Computed values

With r2SCAN on HSE06 geometries, we obtain for Si on Al's site next to Zr on Al's site in alpha-Al2O3 in R-3c (charge -1, spin 1/2, about C1 symmetry) (remark: this charge is never the stable one) a spin population summed over all Al atoms of 0.06 electrons, a spin population summed over all O atoms of 0.30 electrons, a spin population summed over all Si atoms of 0.02 electrons and a spin population summed over all Zr atoms of 0.61 electrons.

With DD-PBE0 on HSE06 geometries, we obtain for the S_N-Si_Al associate in aluminium nitride (charge +1, spin 1/2, about Cs symmetry) a spin population summed over all Al atoms of 0.26 electrons, a spin population summed over all N atoms of 0.36 electrons, a spin population summed over all S atoms of 0.01 electrons and a spin population summed over all Si atoms of 0.38 electrons.